Calculated properties

[r²SCAN+D3(BJ)] ZrGeSeTe3 (#36): E_f = -0.70 eV/atom
[DFT (LDA)] ZrWSe2Te2 (#164): calculated energy gap = 0.00 eV
[OFR2] Ti3Pd4Si4 (Immm) (remark: doubtful: it includes the strain energy of another functional's geometry): E_f = -0.71 eV/atom
[WC] ordered PdGe0.5Si0.5 (#26): density of electronic states g(E) within roughly 0.2 eV on either side of the Fermi level = 0.290 states/eV per atom
[PET-MAD-S 1.6 (machine-learned potential)] SrAgAs (#187): E_f = -0.88 eV/atom
[DFT (PBEsol)] Rb2HfClBr5 (#107): calculated direct band gap = 3.072 eV
[rev-vdW-DF2] ordered Hf0.25Zr0.75SSe (#156): E_f = -1.54 eV/atom
[hybrid DFT (HSE06)] Y4SiPTe2 (#74): E_f = -1.50 eV/atom
[hybrid DFT (HSE06)] PbGe7SeTe7 (#8): calculated energy gap = 0.72 eV
[PBEsol+D3] CO2 (P42/mnm), at 4 GPa: calculated direct band gap = 6.753 eV
[BLYP] γ-MnS (P63mc), spins up-down-up-down: highest spin magnetic moment among all atomic sites = 4.484 Bohr magnetons, energy relative to the ferromagnetically initialized state = -176.9 meV per Mn atom [experimental value: MnS (wurtzite, P63mc): ordered moment = 5 μB (for Mn)]
[DFT (PBEsol)] Zn4ScAlO7 (#194): m_e* = 0.28 m_e